| compound | symmetry | functional | volume [Å³ per atom] |
|---|---|---|---|
| Ga5AlP4Sb2 | P3m1 | PET-OMAD-S (machine-learned potential) | 22.7 |